We ran DFT (r2SCAN) on Sc2Au8Zn in Immm and found that its optical reflectivity R at 450 nm is 50 %, its optical reflectivity R at 550 nm is 55 %, its optical reflectivity R at 633 nm is 62 % and its optical reflectivity R at 650 nm is 63 %. When Y2Ga3 in Fdd2 is calculated with DFT (r2SCAN), the optical reflectivity R at 450 nm is 48 %, the optical reflectivity R at 550 nm is 55 %, the optical reflectivity R at 633 nm is 56 % and the optical reflectivity R at 650 nm is 56 %. We ran DFT (r2SCAN) on La2IrAgAu in P4/nmm and found that its optical reflectivity R at 450 nm is 48 %, its optical reflectivity R at 550 nm is 47 %, its optical reflectivity R at 633 nm is 60 % and its optical reflectivity R at 650 nm is 60 %. When Mg3PdAl3Si2 in P-62m is calculated with DFT (r2SCAN), the optical reflectivity R at 450 nm is 58 %, the optical reflectivity R at 550 nm is 55 %, the optical reflectivity R at 633 nm is 64 % and the optical reflectivity R at 650 nm is 64 %. We ran r²SCAN+rVV10 on C24H24F6PS16 in P-1 and found that its optical reflectivity R at 450 nm is 15 %, its optical reflectivity R at 550 nm is 13 %, its optical reflectivity R at 633 nm is 11 % and its optical reflectivity R at 650 nm is 11 %. We ran DFT (r2SCAN) on DyAsS in Pnma and found that its optical reflectivity R at 450 nm is 36 %, its optical reflectivity R at 550 nm is 44 %, its optical reflectivity R at 633 nm is 50 % and its optical reflectivity R at 650 nm is 50 %. When MoIr2 in Pnma is calculated with DFT (r2SCAN), the optical reflectivity R at 450 nm is 65 %, the optical reflectivity R at 550 nm is 62 %, the optical reflectivity R at 633 nm is 62 % and the optical reflectivity R at 650 nm is 62 %. We ran DFT (r2SCAN) on Sc3S4 in I4/mmm and found that its optical reflectivity R at 450 nm is 26 %, its optical reflectivity R at 550 nm is 24 %, its optical reflectivity R at 633 nm is 15 % and its optical reflectivity R at 650 nm is 14 %. When Mo3RhB3 in Cmcm is calculated with DFT (r2SCAN), the optical reflectivity R at 450 nm is 55 %, the optical reflectivity R at 550 nm is 59 %, the optical reflectivity R at 633 nm is 63 % and the optical reflectivity R at 650 nm is 64 %. When Ba2Au4Zn3In in P-4m2 is calculated with DFT (r2SCAN), the optical reflectivity R at 450 nm is 65 %, the optical reflectivity R at 550 nm is 63 %, the optical reflectivity R at 633 nm is 64 % and the optical reflectivity R at 650 nm is 63 %. When TaRu3 in Imm2 is calculated with DFT (r2SCAN), the optical reflectivity R at 450 nm is 69 %, the optical reflectivity R at 550 nm is 66 %, the optical reflectivity R at 633 nm is 66 % and the optical reflectivity R at 650 nm is 66 %. We ran DFT (r2SCAN) on Co5Pt4 in I4/mmm and found that its optical reflectivity R at 450 nm is 66 %, its optical reflectivity R at 550 nm is 68 %, its optical reflectivity R at 633 nm is 70 % and its optical reflectivity R at 650 nm is 70 %. When ScCuIn2 in Cmcm is calculated with DFT (r2SCAN), the optical reflectivity R at 450 nm is 50 %, the optical reflectivity R at 550 nm is 52 %, the optical reflectivity R at 633 nm is 54 % and the optical reflectivity R at 650 nm is 54 %. We ran DFT (r2SCAN) on Sc4MgIr2Ga in R-3m and found that its optical reflectivity R at 450 nm is 39 %, its optical reflectivity R at 550 nm is 37 %, its optical reflectivity R at 633 nm is 43 % and its optical reflectivity R at 650 nm is 45 %. When TaP2 in C2/m is calculated with DFT (r2SCAN), the optical reflectivity R at 450 nm is 45 %, the optical reflectivity R at 550 nm is 47 %, the optical reflectivity R at 633 nm is 46 % and the optical reflectivity R at 650 nm is 45 %. When Ba3Cu2As4 in C2/m is calculated with r²SCAN+rVV10, the optical reflectivity R at 450 nm is 38 %, the optical reflectivity R at 550 nm is 42 %, the optical reflectivity R at 633 nm is 40 % and the optical reflectivity R at 650 nm is 39 %. When CaPd2Al2 in I4/mmm is calculated with DFT (r2SCAN), the optical reflectivity R at 450 nm is 64 %, the optical reflectivity R at 550 nm is 83 %, the optical reflectivity R at 633 nm is 85 % and the optical reflectivity R at 650 nm is 85 %. When Sc3P2Se in P6_3/mmc is calculated with DFT (r2SCAN), the optical reflectivity R at 450 nm is 34 %, the optical reflectivity R at 550 nm is 31 %, the optical reflectivity R at 633 nm is 30 % and the optical reflectivity R at 650 nm is 30 %. When BaAg2In2 in I4/mmm is calculated with DFT (r2SCAN), the optical reflectivity R at 450 nm is 55 %, the optical reflectivity R at 550 nm is 59 %, the optical reflectivity R at 633 nm is 64 % and the optical reflectivity R at 650 nm is 66 %. We ran DFT (r2SCAN) on PdCuAuIn in F-43m and found that its optical reflectivity R at 450 nm is 36 %, its optical reflectivity R at 550 nm is 52 %, its optical reflectivity R at 633 nm is 85 % and its optical reflectivity R at 650 nm is 90 %. We ran DFT (r2SCAN) on Nb4Sn2C in Pbam and found that its optical reflectivity R at 450 nm is 49 %, its optical reflectivity R at 550 nm is 52 %, its optical reflectivity R at 633 nm is 51 % and its optical reflectivity R at 650 nm is 51 %. We ran DFT (r2SCAN) on AgInGa2 in C2/m and found that its optical reflectivity R at 450 nm is 81 %, its optical reflectivity R at 550 nm is 80 %, its optical reflectivity R at 633 nm is 78 % and its optical reflectivity R at 650 nm is 78 %. We ran DFT (r2SCAN) on CaZrNbIr2 in I-4m2 and found that its optical reflectivity R at 450 nm is 42 %, its optical reflectivity R at 550 nm is 39 %, its optical reflectivity R at 633 nm is 41 % and its optical reflectivity R at 650 nm is 42 %. When La2TiRh3As4 in P-4m2 is calculated with DFT (r2SCAN), the optical reflectivity R at 450 nm is 41 %, the optical reflectivity R at 550 nm is 45 %, the optical reflectivity R at 633 nm is 50 % and the optical reflectivity R at 650 nm is 51 %. We ran r²SCAN+rVV10 on La4SBr5 in C2/m and found that its optical reflectivity R at 450 nm is 18 %, its optical reflectivity R at 550 nm is 28 %, its optical reflectivity R at 633 nm is 39 % and its optical reflectivity R at 650 nm is 40 %. We ran DFT (r2SCAN) on MgFe6P4 in P-6m2 and found that its optical reflectivity R at 450 nm is 46 %, its optical reflectivity R at 550 nm is 48 %, its optical reflectivity R at 633 nm is 49 % and its optical reflectivity R at 650 nm is 49 %. When CoTaTe5 in Cmcm is calculated with r²SCAN+rVV10, the optical reflectivity R at 450 nm is 41 %, the optical reflectivity R at 550 nm is 42 %, the optical reflectivity R at 633 nm is 44 % and the optical reflectivity R at 650 nm is 44 %. When LaGaC in C2/m is calculated with DFT (r2SCAN), the optical reflectivity R at 450 nm is 46 %, the optical reflectivity R at 550 nm is 53 %, the optical reflectivity R at 633 nm is 51 % and the optical reflectivity R at 650 nm is 51 %. We ran DFT (r2SCAN) on MnNi2Rh in P4/mmm and found that its optical reflectivity R at 450 nm is 63 %, its optical reflectivity R at 550 nm is 61 %, its optical reflectivity R at 633 nm is 56 % and its optical reflectivity R at 650 nm is 56 %. We ran DFT (r2SCAN) on TiTa4W in C2/m and found that its optical reflectivity R at 450 nm is 46 %, its optical reflectivity R at 550 nm is 46 %, its optical reflectivity R at 633 nm is 51 % and its optical reflectivity R at 650 nm is 53 %. We ran DFT (r2SCAN) on Pt2MnGa in P4/mmm and found that its optical reflectivity R at 450 nm is 47 %, its optical reflectivity R at 550 nm is 45 %, its optical reflectivity R at 633 nm is 50 % and its optical reflectivity R at 650 nm is 53 %. When Sc2ZnSi2 in P4/mbm is calculated with DFT (r2SCAN), the optical reflectivity R at 450 nm is 51 %, the optical reflectivity R at 550 nm is 46 %, the optical reflectivity R at 633 nm is 47 % and the optical reflectivity R at 650 nm is 47 %.